{"formula": "amorphous In-Ga-O with In:Ga = 3:1", "case": "metal atom (of those within 4 Å) whose 1s level changes most at an O vacancy (charge +2)", "xc": "r²SCAN ΔSCF", "remark": "not checked against measurements; a learned potential made the glass; without the cell's charged background, about 0.2 eV higher per unit of positive charge; some sites aren't minima in HSE06; some sites include a lasting rearrangement of the glass", "core-level In 3d binding-energy shift (relative to its element's mean in the defect-free film, lowest of 27 sites where that is In) [eV]": -0.18, "core-level In 3d binding-energy shift (relative to its element's mean in the defect-free film, highest of 27 sites where that is In) [eV]": 0.79, "core-level In 3d binding-energy shift (relative to its element's mean in the defect-free film, mean over the 6 sites where it's bonded to 4 O) [eV]": 0.54, "core-level In 3d binding-energy shift (relative to its element's mean in the defect-free film, mean over the 16 sites where it's bonded to 5 O) [eV]": 0.34, "core-level In 3d binding-energy shift (relative to its element's mean in the defect-free film, mean over the 5 sites where it's bonded to 6 O) [eV]": 0.31}
{"formula": "amorphous In-Zn-O with In:Zn = 5:1", "case": "In atom (with a share of the trapped electrons; neighbours O at 2.07, 2.15, 2.23 and 2.62 Å; H at 2.18 Å; nearest metal In at 2.97 Å; 1.72 Å from the defect) at an O vacancy holding one H (charge -1; as H on metal; the missing O was bonded to 4 In; nearest metals In at 1.7 Å, In at 2.4 Å, In at 2.4 Å, In at 2.8 Å and Zn at 3.4 Å)", "xc": "HSE06 ΔSCF on r²SCAN geometries", "remark": "not checked against measurements; a learned potential made the glass; metals trap two of the electrons, and in HSE06 such forms are almost never as stable as charge +1; without the cell's charged background, about 0.2 eV higher per unit of positive charge", "core-level In 3d binding-energy shift (relative to its element's mean in the defect-free film) [eV]": -0.23}